First-principles data

NdZn(110) [Pm$\bar{3}$m] on a gadolinium oxide (110) [Ia$\bar{3}$] substrate
functional: r2SCAN+rVV10
shortest distance across: 2.33 Å
interface dipole: 1.94 eV

hafnium nitride (100) [Fm$\bar{3}$m] on a zirconium diselenide (0001) [P$\bar{3}$m1] substrate, coincidence cell 2
functional: r2SCAN+rVV10
shortest distance across: 2.73 Å
interface dipole: -2.96 eV